First-principles data

O-doped Σ7 (321)[-111] symmetric tilt grain boundary in fcc Cu, most stable interstitial site, one solute atom per 0.96 nm²; r2SCAN (remark: this method missed its lab check); segregation energy from interstitial solution in bulk copper (negative when the solute is bound): -0.91 eV